Computed values

HSE06 run on 4H-carborundum, substitutional Zn impurity at the Si site (Zn_{Si}), 4H polytype, hexagonal (h) Si site, neutral, 2 unpaired electrons (remark: rough, as its electronic state depends on the k-points) finished: radial distance R of the 2 nearest C atoms from Zn = 2.01 angstrom, k_stretch(Zn–C) for the 2 nearest C atoms = 4.8 eV/Å², d(Zn–C) for the 3rd nearest C atom = 2.05 angstrom, k_stretch(Zn–C) for the 3rd nearest C = 4.8 eV/Å², separation between zinc and its 4th closest neighboring carbon atom = 2.11 angstrom, bond-stretching force constant k between Zn and its 4th closest C atom = 2.0 eV/Å²